Computed values

PBEsol predicts that Ru₃YB₂ (#191) has an average DOS within approximately ±0.4 eV of the Fermi level of 0.651 states/eV per atom. PBEsol gives Si4GeC3 (P-43m) (remark: doubtful) an average DOS within approximately ±0.4 eV of the Fermi level of 0.121 states/eV per atom. PBE predicts that Ge(Al) (site 2 of 4) in Al₇Cu₂Ru₅ (#123) (with 14.3% germanium) has an average DOS within approximately ±0.4 eV of the Fermi level of 0.433 states/eV per atom. r2SCAN+SOC gives neutral Hf(Ga) (next to 6 Ga, 2 Hf and 4 Ti) in Ga₄TiHf (#119) (24-site supercell) an average DOS within approximately ±0.4 eV of the Fermi level of 0.404 states/eV per atom.